r2SCAN gives a (001)-oriented tetragonal Be4Cu2IrPt surface (space group I4/mmm) a vacuum work function of 4.6 eV.
r2SCAN gives the (0001) surface of Ti2W2B4C3 (space group R-3m) a vacuum work function of 5.1 eV.
r2SCAN gives a (001)-oriented tetragonal B2Mn4RuSi surface (space group I4/mcm) a vacuum work function of 4.4 eV.
r2SCAN gives a (100)-oriented orthorhombic C2HfTa2 surface (space group Fddd) a vacuum work function of 3.8 eV.
r2SCAN gives a (110)-oriented pyrite-type As2Pd surface a vacuum work function of 4.8 eV.
r2SCAN predicts that a (0001)-oriented hexagonal B10HgNb2O2Ti4 surface (space group P-6m2) has a vacuum work function of 4.6 eV.
r²SCAN+rVV10 predicts that a (10-10)-oriented trigonal Ir5La2Ru surface (space group P-3m1) has a vacuum work function of 3.6 eV.
r2SCAN gives a (001)-oriented tetragonal Mg2Ru2Ti surface (space group I4/mmm) a vacuum work function of 3.3 eV.
r2SCAN gives the (001) surface of FeGa5 (space group I4/mcm) a vacuum work function of 4.4 eV.
r2SCAN predicts that a (001)-oriented monoclinic B3Ni4 surface (space group P21/c) (NM calculation) has a vacuum work function of 4.8 eV.
r2SCAN gives a (118)-oriented tetragonal Fe2Mn4V5 surface (space group I4/mmm) a vacuum work function of 3.8 eV.
rev-vdW-DF2 gives a (001)-oriented tetragonal NbPdSeTa6 surface (space group P4/nmm) a vacuum work function of 4.0 eV.